| compound | space group | case | theory | magnetic moment on the Be atom [Bohr magnetons] | defect relaxation volume [Å3] | shortest beryllium-hafnium distance [Å] |
|---|---|---|---|---|---|---|
| Hf | P63/mmc | beryllium in an interstitial position (Be_i) | DFT (r2SCAN) | 0 | 12.9 | 2.35 |